DFT results

r²SCAN gives Zn₃S₂Te in #156 (-1% biaxial strain in the (0001) plane) a volume of 22 Å3/atom.

HSE06 gives AuScO₂ in #166 (+1% biaxial strain in the (0001) plane) a calculated VBM–CBM gap of 3.1 eV.

mBEEF predicts that CO₂-I (at 2 GPa) has a calculated lowest direct band-gap energy E_dir of 7.778 eV.

PBEsol gives ordered GaP₀.₆Sb₀.₄ in #160 (+3% biaxial strain in the (11-20) plane) a volume of 24 Å3/atom.

r²SCAN gives ZnSnSb2 in I-42d (+1.5% biaxial strain in the (110) plane, other dimensions held) (remark: without LO-TO splitting) an ω_max(Γ) of 188 cm⁻¹.

PBEsol gives Cu₃CrSe₄ in #215 a density of states within about 0.4 eV of the Fermi energy of 0.333 states/eV per atom, a degree of spin polarisation around E_F of 92.14 %, an arithmetic mean of the Voigt and Reuss shear moduli of 18.41 GPa, an E_Hill of 47.69 GPa, an elastic constant C11 of 67.97 GPa and an elastic constant C12 of 24.27 GPa.

HSEsol+SOC predicts that ZrHfCSe in #160 (on the lattice of HfZrCS) has a density of states within about 0.2 eV of the Fermi energy of 0.064 states/eV per atom.

r²SCAN gives PbCd4Se5 in Imm2 a directional harmonic mean hole mass ⟨1/m_h*⟩⁻¹ of 2.287 m_e.

r²SCAN predicts that AlInTe₃ in #161 has a volume of 30 Å3/atom.

HSEsol gives Zn₄BeSeTe₄ in #44 (+1% biaxial strain in the (100) plane) a calculated lowest direct band-gap energy E_dir of 2.163 eV.

LDA gives ordered Mg₀.₂Cd₀.₂Zn₀.₆Te in #160 (remark: doubtful: it includes the strain energy of another functional's geometry) a ΔE_f of -0.4 eV per atom.

r²SCAN predicts that Cu3Ni3Sn2 in Fmmm has a maximum first-shell bond length around copper of 2.687 angstrom.

HSE06 gives AlB2-type HfB₂ (-1% uniaxial strain along [1-100]) (remark: without LO-TO splitting) an ω_max(Γ) of 859 cm⁻¹.

r²SCAN gives IrBaSiO₆ in #149 (-1% uniaxial strain along [11-20]) a density of states within about 0.2 eV of the Fermi energy of 0.196 states/eV per atom, a degree of spin polarisation around E_F of 64.89 %, a maximum local spin moment of 1.265 μB, a strain energy per atom of 0.681 meV/atom and a uniaxial tensile stress (negative in compression) of -1.580 GPa.

PBEsol gives BaIrNiAg in R3m an orientation-averaged ρλ product of 27.46 10⁻¹⁶ Ω m², a basal-plane ρλ of 20.79 10⁻¹⁶ Ω m², a ρ_0λ along c of 76.87 10⁻¹⁶ Ω m², a Voigt-Reuss-Hill Poisson ratio ν_VRH of 0.335, a longitudinal wave speed c_L in a polycrystal of 3.354 km/s and a transverse elastic wave velocity in the polycrystal of 1.670 km/s.

r²SCAN predicts that Ni₁₀CoMn in #12 has a unit cell dimension a of 7.018 angstrom, a unit cell dimension b of 7.020 angstrom, a c-axis length of 5.526 angstrom, a calculated density of 9.017 g cm⁻³, a mean nearest-neighbour distance of 2.453 angstrom and a β (conventional cell) of 108.5 deg.

PET-OMat-S (machine-learned potential) predicts that NbTa₂CN₂ in #6 (+3% shear strain between [100] and [010]) (remark: without LO-TO splitting) has an ω_max(Γ) of 710 cm⁻¹.

PBEsol predicts that CdTe (remark: doubtful) has an average electronic part of the relative permittivity of 9.054, a Tr(κ_L)/3 at 300 K of 6.517 W/m·K, an isotopically pure lattice thermal conductivity κ_pure at 300 K, averaged over x, y and z of 6.676 W/m·K and a zero-frequency electronic refractive index (directional average) of 3.009. In experiments on CdTe (F-43m), the electronic permittivity is 7.3, the thermal conductivity is 0.06 W/(cm K) (zincblende) and the refractive index is 2.67 (infrared).

RPA@r2SCAN gives CrV₃Ta₂ in #166 a ΔE_f of -0.2 eV per atom.

WC predicts that Al₅GaP₅As in #8 (at 2 GPa) has a calculated VBM–CBM gap of 1.3 eV.

rVV10 predicts that MoOBr₂I₂ in #12 (-0.75% biaxial strain in the (001) plane) has a volume of 28 Å3/atom.

HSE06 predicts that SnZnCu₂Se₄ in #111 (remark: doubtful) has a calculated VBM–CBM gap of 0.5 eV. As measured, SnZnCu2Se4 (kesterite, I-4) has a band gap of 1.05 eV (direct, at zone centre, diffuse reflectance and transmission).

SevenNet-l3i5 (machine-learned potential) predicts that Al₄Cu₂Rh in #166 (remark: without LO-TO splitting) has an ω_max(Γ) of 348 cm⁻¹.

HSE06 predicts that Pd₅FePt₂ in #139 (remark: doubtful: the run may have ended in a false, metastable or unconverged electronic or spin state) has a mixing energy relative to PtPd₃ and PtFe₃ in the Pm3̄m structure of -175.8 meV/atom.